Computed values

With HISS, we obtain for Ag$_7$Pt$_5$ (space group Pm, No. 6) a density of states within about 0.4 eV of the Fermi energy of 0.297 states/eV per atom.
With r2SCAN+D3(BJ), we obtain for the Al$_2$In$_3$N$_2$P$_3$ (100) surface (space group Imm2, No. 44) (thickness t = 7.5 Å) a surface energy γ of 1.00 J/m^2.
With DFT-PBEsol, we obtain for the MoScO$_2$ (10$\bar{1}$0) surface (space group R$\bar{3}$m, No. 166) (thickness t = 8.7 Å) (remark: doubtful: the cells may differ in a second way, such as a distortion that only some of them made, so their differences needn't come from the stated change) a surface energy γ of 0.78 J/m^2.
Calculations on the Fe$_2$MnF$_8$ (101) surface (space group I$\bar{4}$2m, No. 121) (thickness t = 13.0 Å) with LDA+U (remark: not the ground state) yield a max. atomic spin moment m$_s$ of 4.600 μ_B.
Calculations on Co-site Sc (ScCo) in L10 PtCo (space group P4/mmm, No. 123) (1 of 16 replaced) with DFT-r2SCAN yield a density of states within about 0.4 eV of the Fermi energy of 0.775 states/eV per atom, an electron spin polarization in an energy window around E$_F$ of -62.30 %, a total magnetic moment per cell of 35.65 μ_B and a max. atomic spin moment m$_s$ of 2.182 μ_B.
Calculations on Nb-site Ti (TiNb) (site 1 of 2) in ordered Ta$_{0.5}$Nb$_{0.5}$P (space group C2, No. 5) (Ti doping level: 16.7%) with DFT-r2SCAN yield an a-axis lattice constant of 4.707 Å, a unit cell dimension b of 11.42 Å, a length of lattice vector c of 7.435 Å, a mean dopant–neighbour distance over the 6 closest atoms of 2.520 Å and a per-atom volume change ΔV/V$_0$ of -0.214 %.
With EAM (force field), we obtain for Al$_2$Pt$_5$Mg (space group I4/mmm, No. 139) (remark: doubtful: it relaxed to a cell whose proportions differ from the given one's by over 8%) a mean atomic volume of 15.3 Å³ per atom.
Calculations on Mo$_2$Nb$_2$Ta$_3$P$_7$ (space group P3m1, No. 156) with DFT-r2SCAN yield a density of states within about 0.4 eV of the Fermi energy of 0.324 states/eV per atom.
Calculations on Bi-site Sb (SbBi) (6-fold site) in pilsenite (Bi$_4$Te$_3$) (Sb doping level: 6.25%) with optB88-vdW (remark: doubtful: the k-points may have missed a band edge, or a crossing of bands) yield a calculated occupied-unoccupied gap of 0.060 eV.
Calculations on the neutral S vacancy (VS) (3-fold site) in Hg$_2$CdS$_3$ (space group C2, No. 5) (supercell size: 24 atoms, reference: pure elements) with r2SCAN+D3(BJ) yield an energy of formation of 1.79 eV.
With HSEsol, we obtain for Pb2SnS2Te (space group P-3m1) a calculated bandgap energy of 0.52 eV.
Calculations on the Bi$_3$Au$_2$ (0001) surface (space group P6$_3$/mmc, No. 194) (thickness t = 13.3 Å) with r2SCAN+SOC (remark: doubtful) yield a density of states within about 0.2 eV of the Fermi energy of 0.633 states/eV per atom.
With DFT-r2SCAN, we obtain for Zn substituting for Cu in MgPdCuO4 (space group Imma) (1 in 4) a total magnetic moment per cell of 3 μ_B and a max. atomic spin moment m$_s$ of 0.682 μ_B.
Calculations on Ba-site La (LaBa) (5-fold site) in Ba$_2$OFAt (space group C2/m, No. 12) (1 of 12 replaced) with DFT-PBEsol (remark: doubtful: the result may have an error that comes from the set-up or the analysis) yield a max. atomic spin moment m$_s$ of 0.053 μ_B.
Calculations on neutral Al on the Ag site (AlAg) (14-fold site) in Al$_2$Zn$_3$Ag$_3$ (space group C2/m, No. 12) (32 atoms/cell) with DFT-r2SCAN yield a mean radial shift ⟨Δr⟩ of the defect's first neighbours (negative if inward) of -0.017 Å and a maximum host-atom displacement of 0.102 Å.
Calculations on Ge substituting for W in W2B (space group I4/mcm) (1 in 16) with DFT-HSE06 yield a density of states within about 0.4 eV of the Fermi energy of 0.389 states/eV per atom.
Calculations on Sn-site Sb (SbSn) in Sn$_2$PdZr$_6$ (space group P31m, No. 157) (1 of 6 replaced) with r2SCAN+SOC yield a density of states within about 0.4 eV of the Fermi energy of 0.879 states/eV per atom.
With SOGGA, we obtain for Ir-site Ga (GaIr) in A15 IrMo$_3$ (1 of 8 replaced) a density of states within about 0.4 eV of the Fermi energy of 0.969 states/eV per atom.
Calculations on the neutral Al vacancy (VAl) (next to 13 Cu and 1 Ru) in Al$_3$Cu$_8$Ru (space group P3m1, No. 156) (48 atoms/cell) with HSEsol yield a density of states within about 0.4 eV of the Fermi energy of 0.256 states/eV per atom.
Calculations on neutral As on the Ga site (AsGa) (site 2 of 3) in Ga$_3$In$_3$N$_4$As$_2$ (space group P3m1, No. 156) (36 atoms/cell) with DFT-r2SCAN yield a density of states within about 0.4 eV of the Fermi energy of 0.135 states/eV per atom.
With DFT-HSE06, we obtain for the neutral Si vacancy (VSi) (site 5 of 5) in NiCo$_2$TiSi$_5$ (space group P3m1, No. 156) (supercell size: 36 atoms, reference: pure elements) (remark: doubtful: it includes the strain energy of another functional's geometry) an energy of formation of 2.88 eV.
Calculations on Pd$_2$Ta (space group I4/mmm, No. 139) with r2SCAN+SOC yield a formation energy per atom of -0.45 eV atom⁻¹.
With DFT (LDA), we obtain for the (001) surface of NiAu (space group P4/nmm) (6.9 Å film) a calculated bandgap energy of 0.00 eV.
With DFT-HSE06, we obtain for the ZrSc$_2$YSb$_2$ (100) surface (space group I4mm, No. 107) (thickness t = 8.3 Å) (remark: doubtful: it includes the strain energy of another functional's geometry) a surface energy γ of 1.20 J/m^2.
With DFT-PBEsol, we obtain for a neutral Sb vacancy (site 6 of 6) in In6AlPSb6 (space group P1) (28-atom cell, from the pure elements) an energy of formation of 2.17 eV.
With MACE-MPA-0 (machine-learned potential), we obtain for Ta$_2$La$_2$O$_5$Se$_2$ (space group I4/mmm, No. 139) a mean atomic volume of 17.8 Å³ per atom.
With OFR2, we obtain for Hf1 Mo1 Se8 Sn2 (space group C2/m) (remark: not the ground state) a net magnetization of 0.15 Bohr magnetons per atom.
With DFT-HSE06, we obtain for Pd$_5$V (space group Cmmm, No. 65) a net magnetization of 0.29 Bohr magnetons per atom.
Calculations on Ca-site Y (YCa) in calcium peroxide (space group C2/c, No. 15) (Y doping level: 12.5%) with DD-r2SCANH yield a total magnetic moment per cell of 1 μ_B and a max. atomic spin moment m$_s$ of 0.261 μ_B.
Calculations on the Sr$_3$SeTe$_2$ (001) surface (space group Immm, No. 71) (thickness t = 6.9 Å) with DFT-r2SCAN yield a calculated bandgap energy of 1.49 eV.
Calculations on the (100) surface of UCuPO (space group P4/nmm) (5.6 Å film) with DFT-r2SCAN yield a density of states within about 0.2 eV of the Fermi energy of 0.244 states/eV per atom, an electron spin polarization in an energy window around E$_F$ of 40.85 % and a max. atomic spin moment m$_s$ of 2.117 μ_B.
Calculations on hafnium (space group Im$\bar{3}$m, No. 229) with DFT (LDA) yield a density of states within about 0.4 eV of the Fermi energy of 1.904 states/eV per atom.